First-principles data

Mg2Al5 (I4/mmm), Hg substituting for Mg, 1 in 10 by r2SCAN meta-GGA (remark: doubtful: it includes the strain energy of another functional's geometry) -> substitution energy 0.24 eV
PdNi₂ (P-3m1), (10-10) surface plane, film thickness 6.9 Å by r2SCAN meta-GGA -> work function 4.70 eV